First-principles data

When In2Al2NP3 (No. 156) is calculated with GGA-PBEsol (remark: doubtful: the cell is unstable against strain in DFT), the elastic constant C11 is 86.24 GPa, the elastic constant C12 is 93.87 GPa, the elastic constant C13 is 55.62 GPa, the elastic constant C33 is 172.8 GPa and the elastic constant C44 is 29.71 GPa.
When MoRhCoCu (No. 216) is calculated with MACE-MPA-0 (machine-learned potential) (remark: not the ground state), the elastic constant C11 is 178.2 GPa, the elastic constant C12 is 244.2 GPa and the elastic constant C44 is 115.2 GPa.
We ran r²SCAN on K3TaSe4 (I-42m) and found that its elastic constant C11 is 21.01 GPa, its elastic constant C12 is 13.15 GPa, its elastic constant C13 is 13.88 GPa, its elastic constant C33 is 18.34 GPa and its elastic constant C44 is 0.09 GPa.
When Co2Pt5Ru3Si5 (No. 160) is calculated with PET-OMat-S (machine-learned potential), the elastic constant C11 is 171.4 GPa, the elastic constant C12 is 162.9 GPa, the elastic constant C13 is 169.2 GPa, the elastic constant C33 is 207.5 GPa and the elastic constant C44 is -3.83 GPa.